First-principles data

Formula, Space group, System, Theory, Remark, Result
amorphous SiO2 containing 1.4 free OH per nm², -, "ligand transfer O* + SOF2 → O-SOF* + F*, which hands F to a top Si atom (originally bonded to 4 O), 1.45 nm² cell", rev-vdW-DF2//r2SCAN+rVV10, "not checked against measurements; one patch of a glass that a learned potential made; the site is in a strained three-membered ring; the surface is metastable, as it has a lower form", activation barrier (from the adsorbed state) 1.19 eV; transition-state energy (relative to the separated reactants) 0.79 eV; reverse barrier 2.42 eV; overall barrier (largest rise from any state to a later one) 1.19 eV
orthorhombic Hf0.5Zr0.5O2(100) film on an amorphous SiO2 substrate, -, "O vacancy with added 2 F (charge +1; spin moment 1 μB; at the interface; nearest its centre are F at 1.0 Å, Hf at 1.5 Å and F at 1.6 Å) in a stack", PBEsol on HSE06 geometries, atoms' shifts narrowly missed their lab check; one small model of the interface; the alloy is an ordered stand-in, "initial-state Hf 4f binding-energy shift caused by the defect (one atom 1.5 Å from the defect's centre) 0.16 eV; initial-state O 1s binding-energy shift caused by the defect (one atom 2.4 Å from the defect's centre, the lower in value of 2 sorts there) 0.06 eV; initial-state O 1s binding-energy shift caused by the defect (one atom 2.4 Å from the defect's centre, the higher in value of 2 sorts there) 0.19 eV; initial-state O 1s binding-energy shift caused by the defect (one atom 2.7 Å from the defect's centre) 0.38 eV; initial-state Si 2p binding-energy shift caused by the defect (one atom 2.8 Å from the defect's centre) 0.47 eV; initial-state O 1s binding-energy shift caused by the defect (one atom 2.8 Å from the defect's centre) 0.15 eV"
conversion of one adsorbed N2H4 to 2 adsorbed NH2 species on the molybdenum (110) surface precovered by C6H6 at an areal density of 1.7 per nm², -, 1.75 nm² cell, r2SCAN+rVV10//rev-vdW-DF2, the same calculation in rev-vdW-DF2 missed its lab check on clean surfaces' barriers; the clean surface's cell may differ in width, "energy of the transition state less that on the clean surface, both relative to the gas 0.32 eV"
"Ca/Ti co-substituted Al0.75Sc0.25N in the layered hexagonal phase, kept flat, with cation-site fractions of 8.33% and 8.33%, respectively", -, "stress-free, one quasi-random Al28Sc12Ti4Ca4N48 cell", r2SCAN+rVV10, not checked against measurements, lattice constant a 3.465 Å; lattice constant c 4.329 Å
amorphous ternary oxide containing gallium and zinc in a mole ratio of 1 to 1, -, "O atom (of a hydroxyl; neighbours Zn at 1.95 Å (which has 4 O), Zn at 1.95 Å (4 O), Zn at 2.35 Å (4 O); H at 0.970 Å; 0.97 Å from the defect) at interstitial H (charge +1; as a hydroxyl; nearest metals Zn at 2.3 Å, Zn at 2.4 Å, Zn at 2.5 Å, Zn at 2.8 Å and Zn at 3.2 Å)", r2SCAN with half a core hole, such values missed their lab check; a learned potential made the glass, shift of the onset of the O K-edge absorption (relative to the same atom without the defect) 2.56 eV; shift of the centroid of the O K-edge absorption (relative to the same atom without the defect) 1.19 eV
reaction Cu(P(CH3)3)(acac)* → Cu(acac)* + P(CH3)3* on Al-terminated θ-CuAl2(001) precovered with 5.5 CH3 per nm², -, "1.83 nm² cell, acac: acetylacetonate", harmonic transition-state theory on RPBE//rev-vdW-DF2, "the saddle has no imaginary mode on a rigid slab; the surface itself rearranges; the layer rearranges into a higher form than its reference, and a lower one may exist; may be too fast, as any rise to the separated fragments isn't counted; further bonds break past the saddle", "log10 of the reaction probability per collision from the gas (300 °C, if the layer doesn't block it) -31.8"
monolayer WSe2 capped with amorphous HfO2, -, Se atom (bonded to 3 W at 2.51 to 2.52 Å; 3.1 Å from the defect's centre; 1.6 Å into the monolayer WSe2 from the interface) at an O dangling bond (backed by two Hf) with F in place of the O (charge 0; 1.4 Å into the amorphous HfO2 from the interface) in a stack, r2SCAN ΔSCF on HSE06+D3(BJ) geometries, atoms' shifts narrowly missed their lab check; one small model of the interface, core-level Se 3d binding-energy shift (relative to the same atom without the defect) -0.21 eV
GaAs (gallium(III) arsenide), #216, "Ni_Ga substitutional defect in the Ga core of a 60° full dislocation, Burgers vector 1/2⟨110⟩, line along ⟨110⟩, glide plane (111), core structure: glide set, with a 5/7 ring and a single period, one defect per 16.0 Å of line", r²SCAN, "this method missed its lab check in Si; includes the potential of a charged line, which depends on the cell", "binding energy to the dislocation (positive if they attract, Fermi level 0.16 eV above the valence band) 0.76 eV; binding energy to the dislocation (positive if they attract, Fermi level 0.72 eV above the valence band) 0.56 eV"
fifth transition state in the aqueous cleavage of the Ti-O bond of Ti(OSiH3)2(OH)-OSiH3 (a cluster model of a silicate of Ti) by H2O2 (keeping its O-O bond), -, "3 further explicit waters, etchant at 1 mol/L, a path on which the metal first binds the new group; at this point: Ti-O breaks", ωB97M-V/SMD//B3LYP-D4, -, Ti-O Wiberg bond order (bond to the leaving group) 0.10; intrinsic atomic orbital charge on the central Ti 1.42 e; intrinsic atomic orbital charge on the leaving O -0.86 e
gaseous GaH(NMe2)2, -, name: bis(dimethylamido)hydridogallium, binary-encounter-Bethe (BEB) theory on G0W0 levels//ωB97X-D3(BJ), not checked against measurements, electron energy at the peak of the ionization cross section 74 eV
monoclinic zirconium oxide, #14, "Sr_Zr–F_O complex, charge 0, spin 1/2, on the O site with 3 Zr at a mean 2.09 Å, about C1 symmetry, nucleus: O with 1 O at 2.09 Å and 4 Zr at 2.21 to 2.44 Å, 2.09 Å from the atom with the most spin", HSE06, this charge is never the stable one, isotropic ¹⁷O hyperfine coupling a -78.7 MHz; axial ¹⁷O hyperfine coupling b (A∥ = a + 2b) -67.3 MHz; quadrupole coupling eQVzz/h of ¹⁷O -6.38 MHz; field-gradient asymmetry η 0.03; net spin on the atom (in its Voronoi cell) 0.414 electrons; net s spin on the atom (in its PAW sphere) 0.012 electrons
reaction NiCp(NO)* → Ni(cyclo[CCHCHCHCH])(NO)* + H* on Ni/Si-terminated NiSi(111) precovered with 5.2 Cl per nm², -, 1.16 nm² cell, RPBE//rev-vdW-DF2, "the layer rearranges into a higher form than its reference, and a lower one may exist; the barrier may be too high, as the path starts above the reactants' lowest state; the search may have missed a lower arrangement of the layer; the reactant is unbound in this method, so this means little", activation barrier from the adsorbed reactant 2.36 eV
β-carborundum, -, "Co_C, charge +2, 1 unpaired electron, Co relaxed off the site, like an interstitial beside a vacancy, no free-carrier scattering, 1e20 defects/cm³", PBEsol (partly with r2SCAN force constants) + T-matrix and Boltzmann transport, "the same calculation in r2SCAN missed its lab check on dopants that give free carriers; the defect's scattering is probably a little low; leaves out scattering by the defect's spin or reorientation; may not be converged in the phonon mesh; from a small supercell, whose images affect the defect strongly; the force constants are rough; sensitive to a small gap between the defect's levels", lattice thermal conductivity at 300 K (free paths limited by boundaries to 20 nm) 24.8 W/(m K); lattice thermal conductivity at 300 K (free paths limited by boundaries to 100 nm) 44.9 W/(m K); lattice thermal conductivity at 300 K (free paths limited by boundaries to 1000 nm) 65.9 W/(m K)
InP (indium(III) phosphide), #216, "ordered alloy with beryllium at a site fraction x = 1/8 on the indium sublattice, neutral In7BeP8 cell of symmetry F-43m, in shear on (111) along [11-2], other stresses relaxed", RPBE, -, true shear stress (at 21% shear strain) 3.47 GPa; true shear stress (at 24.5% shear strain) 3.80 GPa; true shear stress (at 28% shear strain) 4.07 GPa; true shear stress (at 31.5% shear strain) 4.27 GPa; true shear stress (at 35% shear strain) 4.45 GPa; true shear stress (at 38.5% shear strain) 4.55 GPa
bulk crystalline NiF2, P42/mnm, "etch reaction NiF2(s) + 2 H(Me2amd)(g) → Ni(Me2amd)2(g) + 2 HF(g) (Me2amd = N,N'-dimethylacetamidinate)", RPBE//r2SCAN+rVV10, only r2SCAN+rVV10 has a lab check's verdict, overall reaction energy per atom removed 0.96 eV
non-crystalline HfSiO4, -, "reaction Si-O + NH3 → Si-NH2 + H-O of one molecule with one Si-O bond, at one 1.62 Å bond picked as typical, with the attacked Si bonded to 4 O, and the leaving O to 2 Si at an angle of 138° to the bond", transition-state theory on r2SCAN+rVV10, not checked against measurements; a learned potential made the glass; other bonds change too; may be several orders of magnitude too high; the search is unsure in glasses with a metal; no tunnelling or back reaction, "log10 of the rate per bond in s⁻¹ (in equilibrium with the gas at 1 bar, 25 °C) -32.1"
"α-phase Al2O3(0001) surface after hydroxylation, with an areal density of bridging OH of 15.3 nm⁻²", -, "reaction O-WCl4* + H2O → O-WCl3(OH)* + HCl (co-reactant's ligand exchange; following O-H* + WCl5 → O-WCl4* + HCl; the grafted W is bonded to one O of the surface), 1.37 nm² cell", r2SCAN+rVV10, not checked against measurements, "adsorption energy before reaction (negative if bound) -0.72 eV; reaction energy (from the separated reactants to the separated products) 0.21 eV; reaction energy (from the separated reactants to the separated products, at the best site found) 0.03 eV; reaction energy (from the separated reactants to the adsorbed products, before desorption) -0.34 eV; desorption energy of the gaseous product 0.55 eV"
SiH2CH3 adsorbate on the Si-terminated (011) surface of PtSi (axis setting b < a < c) precovered with 5.1 F atoms per nm², -, 1.58 nm² cell, optB88-vdW//rev-vdW-DF2, the same calculation in rev-vdW-DF2 missed its lab check on clean surfaces, "formation energy (against CH4(g), SiH4(g) and H2(g)) -0.26 eV; change in adsorption energy from the clean surface (positive if weaker) 0.54 eV"
monoclinic gallia, -, "K_Ga, charge +2, spin 2, on the Ga site with 4 O at a mean 1.84 Å, about C1 symmetry, nucleus: Ga with 6 O at 1.87 to 2.10 Å, 5.03 Å from the atom with the most spin", DD-PBE0 on HSE06 geometries, "a lower, rearranged state exists; the ground state is unsure; the isotropic part lacks core polarization", isotropic ⁶⁹Ga hyperfine coupling a -24.6 MHz; axial ⁶⁹Ga hyperfine coupling b (A∥ = a + 2b) -0.50 MHz
TS for inward diffusion of H at Rh(100), -, "the most weakly bound atom of an adsorbed layer of 15.5 H atoms/nm² (9 per cell), with the others left on the surface, between its most stable site on the surface and that up to 2.15 Å deep", rev-vdW-DF2, -, "largest displacement of a host atom (in the cell, from all its H atoms together) 0.37 Å; strain energy of the host lattice (in the cell, from all its H atoms together) 0.57 eV"
amorphous In2O3 (a-In2O3), -, "In atom (bonded to 5 O; 3.64 Å from the defect) at an O vacancy holding one H (charge +1; as H on metal; the missing O was bonded to 4 In; nearest metals In at 2.0 Å, In at 2.1 Å, In at 2.2 Å, In at 2.9 Å and In at 3.5 Å)", LAK on r2SCAN geometries, "such values missed their lab check, which had only other elements; a learned potential made the glass", quadrupole coupling C_Q of ¹¹⁵In -101 MHz
W–N bond scission by H3PO4(aq) in the WO2(OH)-NHWO2OH cluster model of an oxidized W nitride surface, -, "3 further explicit waters, etchant at 1 mol/L, a path on which the metal first binds the new group", PBE0-D3(BJ)/SMD//B3LYP-D4, "this method missed its lab check; the change with temperature is unreliable; the vibrations don't confirm a saddle; the metal has fewer neighbors than in many solids, so may react far more easily than its film; the metal may hold too few waters; ωB97M-V's barriers on metals are below measured ones; forms with a further bridge, which can be much lower, were left out", "log10 of the Eyring rate per bond in s⁻¹ (80 °C, 1 mol/L of etchant) 8.5; log10 of the Eyring rate per bond in s⁻¹ (160 °C, 1 mol/L of etchant) 9.5"
a shorted capacitor of wurtzite Al0.75Y0.25N (0001) between Ni(111) electrodes, -, "8 cation planes thick, ordered alloy with zigzag chains of the rarer cation, fcc Ni strained to fit the film, abrupt single-domain model", r2SCAN+rVV10, not checked against measurements, lower principal strain of the electrode to fit the film (positive if tensile) -0.8 %; higher principal strain of the electrode to fit the film (positive if tensile) 3.1 %
"HI dissociation (HI* → H* + I*) on NbSi2(10-12), Si terminated, at an I precoverage of 5.2 per nm²", -, 1.53 nm² cell, RPBE//rev-vdW-DF2, the surface itself rearranges; the saddle is mainly another motion than the bond's breaking, "activation barrier from the adsorbed reactant 0.22 eV; reverse activation barrier from the separately adsorbed products 1.31 eV; energy of the transition state less that on the clean surface, both relative to the gas -0.02 eV"
reaction Hf(CH3O)(MeCp)2(CH3)* → Hf(cyclo[C(CH2)CHCHCHCH])(CH3O)(MeCp)(CH3)* + H* on Si-terminated HfSi(210) (axes b < c < a), -, -, r2SCAN+rVV10//rev-vdW-DF2, "this method puts whole depositions too far uphill; an adsorbate's ring lies on the surface, and has nearly left its metal", reaction energy (each species adsorbed separately) 0.10 eV
"In-Ga-Zn oxide (amorphous, 3:1:2 metal atomic ratio)", -, "O atom (bonded to 1 In, 2 Ga and 1 Zn; 2.39 Å from the defect) at an O vacancy with one H 2.8 Å away (charge -1; as H on metal; the missing O was bonded to 2 In, 1 Ga and 1 Zn; the metals nearest to the vacant site are In at 1.5 Å, In at 2.1 Å, Zn at 2.2 Å, Ga at 2.2 Å and Ga at 3.4 Å)", r²SCAN, "not checked against measurements; a learned potential made the glass; metals trap two of the electrons, and in HSE06 such forms are almost never as stable as charge +1; without the cell's charged background, about 0.2 eV higher per unit of positive charge; with the core hole its sign may differ", initial-state O 1s binding-energy shift (relative to its element's mean in the defect-free film) 0.81 eV; initial-state O 1s binding-energy shift (relative to the same atom without the defect) -0.23 eV
amorphous ternary oxide containing indium and zinc in a mole ratio of 1 to 1, -, "O atom (neighbours Zn at 1.99 Å (which has 4 O), In at 2.10 Å (6 O), In at 2.23 Å (6 O), In at 2.28 Å (5 O)), defect-free, quenched sample 5, 1 eV broadening, energy scale calibrated to ZnO's measured peak", r2SCAN with half a core hole, not checked against measurements; a learned potential made the glass, peak cross-section of the O K-edge absorption (1st of 2 peaks) 1.20 Mb; peak cross-section of the O K-edge absorption (2nd of 2 peaks) 0.94 Mb
interstitial O near the interface of amorphous HfO2 on amorphous InGaZn4O7, -, "2.4 Å into the amorphous HfO2 from interface 1, bonded to 3 Hf + 1 O at charge +2, bonded to 4 Hf at charge -2", TASK, one site in one model; includes a wider rearrangement of the stack; the defect moves or rebonds away from this site; not converged with the cell's size; its depth differs with its charge; the same calculation in HSE06 missed its lab check, effective correlation energy U (charge 0) 2.70 eV
single Al adatom on Ru(0001) with both in-plane lattice constants reduced by 1.5%, -, -, r2SCAN+rVV10, this method missed its lab check on metal adatoms, adsorption energy from the free atom (negative if bound) -4.368 eV
Al(acac)(CH3)2 adsorbed on Al/Cu-terminated η2-CuAl(001) (axes b < c < a), -, acac: acetylacetonate, rev-vdW-DF2, -, zero-point energy change on adsorption -0.01 eV; net Bader charge on the adsorbate -1.66 e; work function change on adsorption (one adsorbate per 1.48 nm²) -0.14 eV; highest harmonic wavenumber of the adsorbate 3057 cm-1
InGaZnO4 (indium gallium zinc oxide), #10, "F_i–W_In complex, with its cations ordered, on the In site with 6 O neighbours at a mean 2.19 Å, net spin 0 μB at charge +2 and 1 μB at charge +1, in a metastable form at charge +1", DD-r2SCAN, such values missed their lab check, "relaxation energy (charge +2, from the geometry of charge +1) 1.12 eV; Huang Rhys factor (charge +2, from the geometry of charge +1) 33; effective phonon energy (charge +2, along the +2/+1 configuration coordinate) 30 meV; relaxation energy (charge +1, from the geometry of charge +2) 1.17 eV; Huang Rhys factor (charge +1, from the geometry of charge +2) 36; effective phonon energy (charge +1, along the +2/+1 configuration coordinate) 28 meV"
"Ge(100) 2×1 with each dimer SH-capped on one atom and H-capped on the other, the SH-capped atoms all on the same side of the row", -, "etch step (*Ge)2(*GeH)Ge(SH) + HBr(g) → (*Ge)2GeBr(SH) + *GeH2 (HBr breaking the Ge-Ge dimer bond), at a site where one Ge atom starts bonded to S at 2.26, Ge at 2.45, Ge at 2.46, Ge at 2.50 Å, 1.28 nm² cell", rev-vdW-DF2//r2SCAN+rVV10, not checked against measurements, "adsorption energy before reaction (negative if bound) -0.34 eV; reaction energy (from the separated reactants to the product) -0.02 eV; reaction energy (from the separated reactants to the product, at the best site found) -0.40 eV"